am-InGaZnO4, H atom (of a hydroxyl; nearest O at 0.971 and 2.03 Å; its O has In at 2.19 Å (which has 6 O), In at 2.21 Å (5 O), In at 2.30 Å (5 O)) at an O vacancy holding two H (charge +2; as one H on metal and a hydroxyl; the missing O was bonded to 2 Ga and 1 Zn; nearest metals Ga at 2.0 Å, Zn at 2.1 Å, Ga at 2.5 Å, Ga at 3.1 Å and In at 3.4 Å) by HSE06 on r2SCAN geometries (remark: such values missed their lab check, which had only other elements; a learned potential made the glass) → NQCC C_Q for ²H 0.283 MHz, quadrupolar asymmetry parameter ηQ 0.04